Computed values

When Pt5LiAg2 (I4/mmm) (-1.5% biaxial strain in the (001) plane) is calculated with PBEsol, the D(E) averaged from about 0.2 eV below to about 0.2 eV above E_F is 0.631 states/eV per atom, the E_strained − E_unstrained is 6.023 meV/atom and the half-trace of the in-plane stress tensor (compression negative) is -4.316 GPa.